| formula | space group | case | theory | remark | result |
|---|---|---|---|---|---|
| Ti3B4 | C2/m | In_Ti (7-fold site), 1 of 15 replaced | DFT-HSE06 | - | density of states within about 0.4 eV of the Fermi level 0.237 states/eV per atom |
| GaMgCa6 | C2/m | Li_Ga, 1 of 4 replaced | DFT-HSE06 | - | density of states within about 0.4 eV of the Fermi level 0.703 states/eV per atom |
| ScNi2Ga | Fm-3m | neutral Ni-on-Sc antisite, 32-atom cell | DFT (LDA) | - | density of states within about 0.4 eV of the Fermi level 0.665 states/eV per atom |
| cubic Al3Ti | - | Cu_Ti, 1 of 8 replaced | MVS | - | density of states within about 0.4 eV of the Fermi level 0.460 states/eV per atom |
| AlZr4N2 | Cmcm | O_N, 1 of 8 replaced | DFT-HSE06 | - | density of states within about 0.4 eV of the Fermi level 0.343 states/eV per atom |
| PbYb | P4/mmm | - | r2SCAN+D3(BJ) | doubtful | density of states within about 0.4 eV of the Fermi level 0.370 states/eV per atom |
| AlB2-type ScB2 | P6/mmm | Ga_Sc, dopant: Ga, 25% | r2SCAN+D3(BJ) | - | density of states within about 0.4 eV of the Fermi level 0.287 states/eV per atom |
| Pd2Pt9V | P4/mmm | Ni_Pt (site 4 of 4), 1 of 36 replaced | r2SCAN+rVV10 | - | density of states within about 0.4 eV of the Fermi level 1.232 states/eV per atom |
| PdHfGe | P31m | Bi_Ge (next to 6 Hf and 3 Pd), 1 of 9 replaced | DFT-PBEsol | - | density of states within about 0.4 eV of the Fermi level 0.370 states/eV per atom |
| La2ScPd4Si3 | C222 | Ga substituting for Si (5-fold site), 1 in 9 | DFT-r2SCAN | - | density of states within about 0.4 eV of the Fermi level 0.601 states/eV per atom |
| Al3Co3NbTa | P4mm | Ta_Nb×, periodic cell with 32 atoms | DFT-PBEsol | - | density of states within about 0.4 eV of the Fermi level 0.827 states/eV per atom; spin polarisation near the Fermi level 1.28 %; net spin moment of the cell 1.323 μB; largest spin moment on one atom 0.116 μB |
| D019 InTi3 | - | - | MN15-L | - | density of states within about 0.4 eV of the Fermi level 1.052 states/eV per atom |
| In6AgBa | P4/mmm | - | DFT-r2SCAN | - | density of states within about 0.4 eV of the Fermi level 0.316 states/eV per atom |
| IrTa3Zr2 | P63/mmc | V_Zr×, periodic cell with 36 atoms | DFT-HSE06 | doubtful: the average over energy may be far from the value at the Fermi level itself, and can even change the other way | density of states within about 0.4 eV of the Fermi level 0.594 states/eV per atom |
| Sn3GaPd2Sc6 | I4mm | - | DFT-PBEsol | - | density of states within about 0.4 eV of the Fermi level 0.798 states/eV per atom; shear modulus (Hill average) 30.29 GPa; Young's modulus (Hill average) 81.21 GPa; highest zone-centre vibration of the computed cell 246.7 cm⁻¹; energy of mixing from Sc3PdGa2 and Sc3PdSn2 in the P4/mmm structure 11.52 meV/atom; Poisson's ratio (Hill average) 0.341 |
| TaNbSi2P2 | P4mm | As substituting for P (next to 4 Nb, 4 P and 1 Ta), 1 in 16 | DFT-PBEsol | - | density of states within about 0.4 eV of the Fermi level 0.229 states/eV per atom |
| Al2RuSc3 | P4/mmm | Fe_Ru, 1 of 4 replaced | DFT-r2SCAN | - | density of states within about 0.4 eV of the Fermi level 0.361 states/eV per atom |
| Sn3Si4C3 | P1 | V_C× (site 3 of 3), periodic cell with 30 atoms | DFT-HSE06 | - | density of states within about 0.4 eV of the Fermi level 0.126 states/eV per atom |
| CaF2-type Al2Pt | - | Lu_Pt, 1 of 16 replaced | DFT-HSE06 | - | density of states within about 0.4 eV of the Fermi level 0.315 states/eV per atom |
| SnIn3Cu8 | P3m1 | V_Cu× (site 3 of 4), periodic cell with 36 atoms | DFT-PBEsol | - | density of states within about 0.4 eV of the Fermi level 0.280 states/eV per atom |
| Zr3Hf4C2N5 | Cm | S_C (next to 3 Hf and 3 Zr), 1 of 6 replaced | optPBE-vdW | - | density of states within about 0.4 eV of the Fermi level 0.298 states/eV per atom |
| Ga3InAl2As2Sb4 | C2 | - | DFT-PBEsol | - | density of states within about 0.4 eV of the Fermi level 0.383 states/eV per atom |
| Bi3CuLa5 | P63/mcm | Gd_La (8-fold site), 1 of 20 replaced | DFT-HSE06 | doubtful: the cells may be in different spin or electronic states, so their differences needn't come from the stated change | density of states within about 0.4 eV of the Fermi level 0.701 states/eV per atom; net spin moment of the cell 10.63 μB |
| Sc4SiTe3 | I4/mmm | Se_Te (site 1 of 2), 1 of 15 replaced | DFT-HSE06 | - | density of states within about 0.4 eV of the Fermi level 0.362 states/eV per atom |